Simulation summary

crystal  symmetry  case  theory  remark  result
baddeleyite (ZrO2)  -  Zr-site Ti, Q = +2, S = 1, ~C1  PBEsol on HSE06 geometries  a lower, rearranged state exists  net spin on all the O atoms 2.10 electrons; net spin on all the Ti atoms -0.05 electrons; net spin on all the Zr atoms -0.05 electrons
low quartz (SiO2)  -  defect pair of a vacant O site and Si-site Zr, charge state -1, total spin 1/2, approximate point group C1  HSE06 hybrid DFT  -  net spin on all the O atoms 0.23 electrons; net spin on all the Si atoms 0.13 electrons; net spin on all the Zr atoms 0.64 electrons
wurtzite ZnO  P63mc  interstitial O, charge +1, spin 1/2, about C1 symmetry  PBEsol on HSE06 geometries  -  net spin on all the O atoms 0.90 electrons; net spin on all the Zn atoms 0.10 electrons